Calculations on orthorhombic intermetallic LiCaHg (space group Cmcm, no. 63) with r²SCAN yield an EFG tensor eigenvalue V_zz for Hg of -2.45 ×10²¹ V/m², a Hg quadrupolar asymmetry parameter η_Q of 0.79, a size of the Hg NMR quadrupolar coupling C_Q of 22.9 MHz and a highest Hg NQR frequency of 12.6 MHz.
With r2SCAN+rVV10, we obtain for monoclinic Mg3SeTe2 (space group Cc, no. 9) a Mg rms displacement from equilibrium along a, ⟨u_a²⟩^(1/2), at 298 K of 0.134 angstrom, an rms displacement of Mg along the b axis at 298 K of 0.133 angstrom, a root mean square atomic displacement (Mg, ∥ c, 298 K) of 0.135 angstrom, a Te rms displacement from equilibrium along a, ⟨u_a²⟩^(1/2), at 298 K of 0.125 angstrom, an rms displacement of Te along the b axis at 298 K of 0.124 angstrom and a root mean square atomic displacement (Te, ∥ c, 298 K) of 0.127 angstrom.
Calculations on rhombohedral intermetallic MnZn6 (space group R-3m, no. 166) with r2SCAN + SOC yield a Mn orbital moment for magnetization along the c axis of 0.009 μB and a Mn orbital moment for magnetization along the a axis of 0.010 μB.
With DD-RSH-CAM, we obtain for an O vacancy defect in orthorhombic CaO11P4 (space group Cmce, no. 64) (16g site at (0.13, 0.15, 0.6)) (remark: further charges may be stable) a transition level ε(+2/0) measured from the VBM of 3.68 eV and a transition level ε(+2/0) measured down from the CBM of 7.15 eV.
With HSE06 + SOC, we obtain for an AlAs0.25P0.3125Sb0.4375/InP heterostructure, (001) orientation, at the in-plane lattice constant of InP (remark: the electron barrier from the first layer into the second and hole barrier from the first layer into the second missed their lab checks) a CBO (second layer − the first layer) of -0.445 eV.
Calculations on Nb2Mn3Ru (space group P63/mmc) with r2SCAN + SOC yield an orbital moment μ_L of Nb for spins parallel to [−0.02 1 0] of -0.003 μB, an orbital moment μ_L of Mn for spins parallel to [−0.02 1 0] of 0.013 μB, an orbital moment μ_L of Ru for spins parallel to [−0.02 1 0] of 0.001 μB, an orbital moment μ_L of Nb for spins parallel to [1 0.52 0] of -0.004 μB, an orbital moment μ_L of Mn for spins parallel to [1 0.52 0] of 0.009 μB and an orbital moment μ_L of Ru for spins parallel to [1 0.52 0] of 0.013 μB.
With r²SCAN, we obtain for tetragonal intermetallic Pd2AuIn2 (space group P4/mbm, no. 127) an EFG tensor eigenvalue V_zz for Au of 16.9 ×10²¹ V/m² and an Au quadrupolar asymmetry parameter η_Q of 0.00.
With r2SCAN+rVV10 and r2SCAN, we obtain for rhombohedral S4Sb2Sr3Te2 (space group R-3m, no. 166) a polaron-renormalised hole mass of 2.8 mₑ.